At the level of a mean-field microkinetic model on optB88-vdW//rev-vdW-DF2 (worse than guessing on published processes), two-step thermal ALD of NiSi (Ni(Me-amd)2 pulse, then Si2H6 pulse) on Ni/Si-terminated NiSi(010) in the b < a < c axis setting (doses: 10 Pa for 2 s then 100 Pa for 10 s, with 5 s purges, Me-amd: N,N'-dimethylacetamidinate) (remark: this model missed its lab check; growth from the precursor alone may be false; the precursor already loosens a ligand as it lands; the model has no sink for the precursor's carbon, so any that stays limits growth; saturation is unsure, as dense layers rebuild the surface; self-limited growth, with solid Si3N4 favoured; not yet steady) shows a net Ni growth per cycle (100 °C) of 0.62 atoms/nm² and a net Si growth per cycle (100 °C) of 0.44 atoms/nm².

According to ωB97X-D3(BJ), Sn(OH)3Cl + H2O → Sn(OH)4 + HCl (gas-phase protonolysis) has a Sn-O distance (new bond in the first product) of 1.94 Å, a Sn-O Mayer bond order (new bond in the first product) of 1.00, a Hirshfeld charge on the Sn in the first product of 0.82 e, a H-Cl distance (new bond in the second product) of 1.28 Å and a H-Cl Mayer bond order (new bond in the second product) of 0.99.

According to r2SCAN+rVV10, GeH4 adsorbed on Si(111), with one Cl on each top Si atom (coverage 0.87 per nm², intact) has a deformation energy of the surface of 0.00 eV, a deformation energy of the adsorbate of 0.00 eV, an interaction energy of the deformed adsorbate and surface of -0.14 eV, a nonlocal dispersion term of the adsorption energy of -0.10 eV, a zero-point energy change on adsorption of 0.02 eV and a highest harmonic wavenumber of the adsorbate of 2171 cm-1.

At the r2SCAN ΔSCF level, the nearest metal to an H on metal at an O vacancy holding two H (charge 0) in amorphous InGaZnO4 (cooled at 3 K/ps) (remark: not checked against measurements; a learned potential made the glass; some sites include a lasting rearrangement of the glass) shows a core-level In 3d binding-energy shift (relative to its element's mean in the defect-free film, mean over 7 sites where that is In) of 0.05 eV and a core-level In 3d binding-energy shift (relative to its element's mean in the defect-free film, lowest of 7 sites where that is In) of -0.33 eV.

At the r²SCAN level, brittle cleavage parallel to the (100) crystallographic plane of magnesium aluminate (MgAl2O4) (Fd-3m) (spinel-type structure, cleavage between layers 0.90 Å apart, outermost species O on one fracture surface and Mg on the opposite one) (remark: not checked against measurements) shows a peak traction (in rigid separation) of 33.1 GPa and an opening at the peak traction of 0.45 Å.

According to HSE06-D3(BJ)//r2SCAN+rVV10, the etch step (*N)SiF3 + COF2(g) → *N(COF) + SiF4(g) (COF2 breaking the last Si-N back bond; once the site has reacted with 2 HF; the site also has a dative bond) on (0001) surface of β-Si3N4 terminated by NH2 (6.0 nm⁻²) and NH (6.0 nm⁻²) (lateral cell size: 1.50 nm²) (remark: other bonds change too; the reference surface relaxed to a lower form) has a calculated gap of the thin slab with its surface states (after the step, with any gaseous product gone) of 4.45 eV, a highest occupied level of the slab (after the step, with any gaseous product gone, relative to vacuum) of -5.27 eV and a lowest unoccupied level of the slab (after the step, with any gaseous product gone, relative to vacuum) of -0.82 eV.

According to r2SCAN+rVV10, HCOOH adsorbate on a clean InP(110) substrate (adsorbed as the whole molecule, 0.68 per square nanometre) (remark: this method missed its lab check) has an adsorption energy (negative if bound) of -0.99 eV.

At the binary-encounter-Bethe (BEB) theory on Hartree-Fock orbitals with an ωB97M-V threshold level, gaseous LaH(tBu)2 (name: bis(tert-butyl)hydridolanthanum) (remark: not checked against measurements) shows a total electron-impact ionization cross section at 8 eV of 0.306 Å², a total electron-impact ionization cross section at 10 eV of 1.72 Å², a total electron-impact ionization cross section at 12 eV of 3.22 Å², a total electron-impact ionization cross section at 15 eV of 5.88 Å², a total electron-impact ionization cross section at 20 eV of 11.9 Å² and a total electron-impact ionization cross section at 30 eV of 20.3 Å².

At the rev-vdW-DF2 level, an ordered monolayer of the phosphonic acid C18H39O3P (R-PO(OH)2 → RPO3* + H2, R = octadecyl) on clean Ni(111) (3.85 molecules/nm², 1 per cell) (remark: not checked against measurements; uncertain by about 0.2 μB) shows a change in the ferromagnetic slab's spin moment on coating of 0.6 μB per molecule.

At the HSE06 level, P on C's site next to Sc on Si's site in 4H-SiC (P63mc) (4H polytype, charge +1, spin 1/2, on the quasi-cubic site of C and the quasi-cubic site of Si, about Cs symmetry, nucleus: Si with 4 C at 1.84 to 1.94 Å, 1.91 Å from the atom with the most spin) (remark: the isotropic part lacks core polarization) shows an isotropic ²⁹Si hyperfine coupling a of 21.3 MHz and an axial ²⁹Si hyperfine coupling b (A∥ = a + 2b) of 0.67 MHz.

According to HSE06 on r2SCAN geometries, an O atom (bonded to 2 In and 2 Zn; 3.07 Å from the defect) at interstitial H (charge -1; as a hydroxyl; nearest metals In at 2.5 Å, In at 2.5 Å, Zn at 2.9 Å, In at 2.9 Å and Zn at 3.0 Å) in amorphous In-Ga-Zn oxide (In:Ga:Zn = 2:1:3) (remark: such values missed their lab check; a learned potential made the glass; metals trap two of the electrons, and in HSE06 such forms are almost never as stable as charge +1; includes a lasting rearrangement of the glass) has a quadrupole coupling C_Q of ¹⁷O of -2.78 MHz.

At the optB88-vdW//rev-vdW-DF2 level, the reaction CH2OH* → CHOH* + H* on Rh(100) (remark: the same calculation in rev-vdW-DF2 missed its lab check) shows an activation barrier from the adsorbed reactant of 0.33 eV.